Computed values

crystal; space group; case; theory; remark; result
TaSi2; P6222; V on Si's site, rich limits set by the pure elements or spontaneous vacancies, ignoring other compounds; PBEsol on r2SCAN geometries; not checked against measurements; "solution energy of V under Ta-rich conditions, relative to bulk V 0.68 eV; solution energy of V under Si-rich conditions, relative to bulk V 1.55 eV"
Ta2AlC; P63/mmc; interstitial Re atom (Re_i); r2SCAN meta-GGA; not checked against measurements; solution energy of Re relative to bulk Re 2.20 eV
TiAlN2; I41/amd; interstitial Mg atom (Mg_i), alloy with ordered site occupancies; PBEsol on r2SCAN geometries; "not checked against measurements; a lower, disordered structure isn't counted; it pushes an atom of Al off its site"; solution energy of Mg relative to bulk Mg 8.46 eV
WN; Pm-3m; Ga substituting for N (Ga_N), chemical potentials bounded by the elemental phases or spontaneous vacancy formation, competing compounds not considered; r2SCAN meta-GGA; not checked against measurements; "solution energy of Ga under W-rich conditions, relative to bulk Ga 2.63 eV; solution energy of Ga under N-rich conditions, relative to bulk Ga 3.59 eV"
IrSi; Pnma; interstitial Ta atom (Ta_i); RPBE on r2SCAN geometries; "not checked against measurements; it pushes an atom of Ir off its site"; solution energy of Ta relative to bulk Ta 1.89 eV
Mo3Si; Pm-3n; Ir substituting for Si (Ir_Si), chemical potentials bounded by the elemental phases or spontaneous vacancy formation, competing compounds not considered; r2SCAN meta-GGA; not checked against measurements; "solution energy of Ir under Mo-rich conditions, relative to bulk Ir -0.21 eV; solution energy of Ir under Si-rich conditions, relative to bulk Ir 1.11 eV"
TiSi2; Cmcm; Mo substituting for Ti (Mo_Ti); RPBE on r2SCAN geometries; not checked against measurements; heat of solution of molybdenum (references: bulk Mo and bulk Ti) 1.22 eV
PtAl2; Fm-3m; Mo substituting for Al (Mo_Al), chemical potentials bounded by the elemental phases or spontaneous vacancy formation, competing compounds not considered; r2SCAN meta-GGA; not checked against measurements; "solution energy of Mo under Pt-rich conditions, relative to bulk Mo 0.96 eV; solution energy of Mo under Al-rich conditions, relative to bulk Mo 2.41 eV"